HSE06@PBE run on ordered Mg0.25Cd0.25Zn0.5O (space group Cm, no. 8), (010) facet, 6.8 Å film finished: theoretical Eg (direct) = 2.994 eV
GGA-PBE run on GaSb, (110) facet, 8.6 Å film (remark: doubtful: it includes the strain energy of another functional's geometry) finished: specific surface energy = 0.4 J m⁻²
HSE06@PBE run on 2H-MoTe2, sheet, 2 layers finished: E_vac − E_VBM = 4.9 eV [lab value: MoTe2 (P63/mmc): ionisation energy 4.9 eV ((0001) face, photoemission)]
GGA-PBEsol run on ordered CdGe0.5Si0.5O3 (space group R3, no. 146) finished: mean electronic dielectric constant ε∞ = 4.419, zero-frequency electronic refractive index (directional average) = 2.102, double refraction (ne − no) = 0.061
SevenNet-l3i5 (machine-learned potential) run on Mg2PbO4 (space group Fd-3m) finished: cell volume per atom = 12 Å³/atom
HSE run on RbF, (001) film, about 11 Å thick, with K for the outermost Rb finished: electron affinity χ = 0.8 eV
PET-OMat-S (machine-learned potential) run on Ru2PtNi (space group P3m1, no. 156), (11-20) facet, 8.1 Å film finished: specific surface energy = 2.6 J m⁻²
PBE+D3(BJ) run on 4H-SnS2, sheet, 4 layers (remark: doubtful) finished: E_vac − E_VBM = 6.6 eV [lab value: SnS2 (P-3m1): ionisation energy 6.44 eV (single crystal, 300 K, slight surface contamination, possible band bending, XPS)]
r²SCAN+rVV10 run on 2H-PbI2, sheet, 2 layers finished: electron affinity χ = 3.7 eV
r²SCAN run on ScIr3, (111) film, about 9 Å thick, with La for the outermost Sc finished: theoretical energy gap = 0.0 eV
MACE-MPA-0 (machine-learned potential) run on cubic InN, neutral Va_In, 32-atom cell, In-rich finished: defect formation enthalpy ΔHf = 4.6 eV
LAK run on PtS2, sheet finished: theoretical energy gap = 2.2 eV